{"compound": "LuCuS2", "space_group": "P-42_1m, No. 113", "method": "MS1", "formation energy [eV per atom]": -1.34}
{"compound": "ScInBiO2", "space_group": "I4mm", "method": "rMS-RPBEl", "formation energy [eV per atom]": -1.57}